Co3Si6H in R-3m was studied in r²SCAN, where its volume per atom equals 12.9 Å³ per atom.
Th3GeO4 in P4/mmm was studied in r²SCAN, where its volume per atom equals 17.6 Å³ per atom.
ZnSbP in P41 was studied in r²SCAN, where its volume per atom equals 25.0 Å³ per atom.
LiCuS in P63/mmc was studied in r²SCAN, where its volume per atom equals 14.8 Å³ per atom.
Within r²SCAN, Zr4Ta5Os2Al in Amm2 is found to have a volume per atom of 19.0 Å³ per atom.
Within r²SCAN, YPd2O4 in I41/a is found to have a volume per atom of 11.8 Å³ per atom.
Re6ZnAl2 in I4/mmm was studied in r²SCAN, where its volume per atom equals 14.2 Å³ per atom.
NiZnAl2 in P42/mnm was studied in r²SCAN, where its volume per atom equals 14.9 Å³ per atom.
Within r²SCAN, Zn2Mn3Cr4GeSe3S5 in P31m is found to have a volume per atom of 17.6 Å³ per atom.
Th3SnO4 in P4/mmm was studied in GGA-PBEsol, where its volume per atom equals 17.9 Å³ per atom.
Nb2CoB2 in P4/mbm was studied in r²SCAN, where its volume per atom equals 11.3 Å³ per atom.
CsZr2N3 in P-3m1 was studied in r²SCAN, where its volume per atom equals 15.7 Å³ per atom.